orthorhombic Ti$_{2}$GeO$_{5}$ [Imma, No. 74] was studied in r2SCAN+U+rVV10, where its volume per atom equals 11.9 Å3/atom.